We ran SCAN+rVV10 on AgY2 (space group #189) (at a pressure of 1 GPa) and found that its D(E) averaged from about 0.2 eV below to about 0.2 eV above EF is 0.651 states/eV per atom.

When PbGe2Se3 (space group #11) is calculated with PET-OMat-S (machine-learned potential), the atomic volume is 27.1 Å³ per atom.

We ran r²SCAN on NbLu2NaO6 (space group #146) (R3 ordered phase, 100% dissimilar pairs) and found that its atomic volume is 13.2 Å³ per atom.

When Si5Ge3Sn2 (space group Cm) is calculated with DFT-LDA (remark: doubtful: the gap is so narrow that the bands may be crossed or inverted), the calculated smallest direct gap is 0.301 eV.

We ran r²SCAN on Au2SrSe2 (space group #15) (remark: doubtful: it includes the strain energy of another functional's geometry) and found that its formation energy is -0.85 eV atom⁻¹.

When RuO4 (space group C2/c) (+1% biaxial strain in the (001) plane) is calculated with rev-vdW-DF2, the atomic volume is 15.5 Å³ per atom.

We ran GGA-PBEsol on RbTl2AsF6 (space group #225) (same cell size and shape as Cs2RbAsF6) and found that its median optical excitation energy is 7.399 eV.

We ran PBEsol+DMFT on Cu4Co8Nb3Hf (space group #221) and found that its largest long-lived d-shell local moment in the paramagnetic state is 0.128 Bohr magnetons, its largest instantaneous d-electron local moment is 1.729 Bohr magnetons and its mass enhancement m*/m is 1.369.